DFT results

Calculations on CdV2F12 in P21 with r2SCAN+U+rVV10 yield a G of 10 GPa and a Young modulus of 27 GPa. With r2SCAN, we obtain for Pt6Cu3H in Pmmn, no. 59 a G of 51 GPa and a Young modulus of 143 GPa.